DFT results

When the 99Ru Mössbauer spectrum of KAg2RuBr8 (space group P-1) is calculated with r²SCAN+rVV10, the Ru IS vs. Ru metal is -0.51 mm/s, the nuclear quadrupole coupling constant of ruthenium is 1.24 mm/s, the electric field gradient Vzz at Ru is 16.0 ×10²¹ V/m² and the asymmetry parameter η of the Ru EFG tensor is 0.48.

We ran r2SCAN on Ru-99 Mossbauer data on rhombohedral Na3In3RuO8 (space group R-3m) and found that its Ru IS vs. Ru metal is -0.23 mm/s, its nuclear quadrupole coupling constant of ruthenium is 1.42 mm/s, its electric field gradient Vzz at Ru is 18.3 ×10²¹ V/m² and its asymmetry parameter η of the Ru EFG tensor is 0.23.

We ran r2SCAN on Ru-99 Mossbauer data on cubic Fe2RuGa (space group F-43m) and found that its Ru IS vs. Ru metal is -0.36 mm/s and its nuclear quadrupole coupling constant of ruthenium is 0.00 mm/s.

When the 99Ru Mössbauer spectrum of RuIr2 (space group Immm) is calculated with r2SCAN, the Ru IS vs. Ru metal is -0.15 mm/s, the nuclear quadrupole coupling constant of ruthenium is -0.03 mm/s, the electric field gradient Vzz at Ru is -0.42 ×10²¹ V/m² and the asymmetry parameter η of the Ru EFG tensor is 0.14.

When Ru-99 Mossbauer data on orthorhombic PuRuB4 (space group Cmmm) is calculated with r2SCAN, the Ru IS vs. Ru metal is -0.19 mm/s, the nuclear quadrupole coupling constant of ruthenium is 0.24 mm/s, the electric field gradient Vzz at Ru is 3.09 ×10²¹ V/m² and the asymmetry parameter η of the Ru EFG tensor is 0.74.

When Ru-99 Mossbauer data on tetragonal Zr3Ru (space group P4/mmm) is calculated with r2SCAN, the Ru IS vs. Ru metal is -0.04 mm/s, the nuclear quadrupole coupling constant of ruthenium is -0.09 mm/s, the electric field gradient Vzz at Ru is -1.15 ×10²¹ V/m² and the asymmetry parameter η of the Ru EFG tensor is 0.00.

When Ru-99 Mossbauer data on monoclinic Nd2MgRuO6 (space group P21/c) is calculated with r2SCAN, the Ru IS vs. Ru metal is -0.24 mm/s, the nuclear quadrupole coupling constant of ruthenium is 1.35 mm/s, the electric field gradient Vzz at Ru is 17.4 ×10²¹ V/m² and the asymmetry parameter η of the Ru EFG tensor is 0.56.

We ran r2SCAN on the 99Ru Mössbauer spectrum of V4MnRu (space group P4/mmm) and found that its Ru IS vs. Ru metal is 0.14 mm/s, its nuclear quadrupole coupling constant of ruthenium is -0.23 mm/s, its electric field gradient Vzz at Ru is -2.96 ×10²¹ V/m² and its asymmetry parameter η of the Ru EFG tensor is 0.00.

When Ru-99 Mossbauer data on orthorhombic Ta14WRu (space group Cmmm) is calculated with r2SCAN, the Ru IS vs. Ru metal is 0.01 mm/s, the nuclear quadrupole coupling constant of ruthenium is -0.11 mm/s, the electric field gradient Vzz at Ru is -1.39 ×10²¹ V/m² and the asymmetry parameter η of the Ru EFG tensor is 0.08.

We ran r2SCAN on Ru-99 Mossbauer data on monoclinic CaLaMnRuO6 (space group Pc) and found that its Ru IS vs. Ru metal is -0.07 mm/s, its nuclear quadrupole coupling constant of ruthenium is 0.22 mm/s, its electric field gradient Vzz at Ru is 2.78 ×10²¹ V/m² and its asymmetry parameter η of the Ru EFG tensor is 0.48.

When Ru-99 Mossbauer data on rhombohedral Zr2RuZn3 (space group R-3m) is calculated with r2SCAN, the Ru IS vs. Ru metal is -0.21 mm/s, the nuclear quadrupole coupling constant of ruthenium is 0.36 mm/s, the electric field gradient Vzz at Ru is 4.59 ×10²¹ V/m² and the asymmetry parameter η of the Ru EFG tensor is 0.00.

We ran r2SCAN on Ru-99 Mossbauer data on rhombohedral Sc2Co3Ru (space group R-3m) and found that its Ru IS vs. Ru metal is 0.23 mm/s, its nuclear quadrupole coupling constant of ruthenium is -0.46 mm/s, its electric field gradient Vzz at Ru is -5.95 ×10²¹ V/m² and its asymmetry parameter η of the Ru EFG tensor is 0.00.

We ran r2SCAN on Ru-99 Mossbauer data on tetragonal Sc5Co4Ru (space group P4/mmm) and found that its Ru IS vs. Ru metal is -0.06 mm/s, its nuclear quadrupole coupling constant of ruthenium is 0.16 mm/s, its electric field gradient Vzz at Ru is 2.04 ×10²¹ V/m² and its asymmetry parameter η of the Ru EFG tensor is 0.00.

We ran r2SCAN on Ru-99 Mossbauer data on orthorhombic NbRuRhPt (space group Pmmm) and found that its Ru IS vs. Ru metal is -0.15 mm/s, its nuclear quadrupole coupling constant of ruthenium is -0.27 mm/s, its electric field gradient Vzz at Ru is -3.50 ×10²¹ V/m² and its asymmetry parameter η of the Ru EFG tensor is 0.03.

We ran r2SCAN on Ru-99 Mossbauer data on cubic Zr2Ru6C (space group Fm-3m) and found that its Ru IS vs. Ru metal is -0.08 mm/s, its nuclear quadrupole coupling constant of ruthenium is -0.46 mm/s, its electric field gradient Vzz at Ru is -5.90 ×10²¹ V/m² and its asymmetry parameter η of the Ru EFG tensor is 0.00.

We ran r2SCAN on the 99Ru Mössbauer spectrum of PuRuGaH2 (space group Cmcm) and found that its Ru IS vs. Ru metal is -0.38 mm/s, its nuclear quadrupole coupling constant of ruthenium is 0.60 mm/s, its electric field gradient Vzz at Ru is 7.75 ×10²¹ V/m² and its asymmetry parameter η of the Ru EFG tensor is 0.85.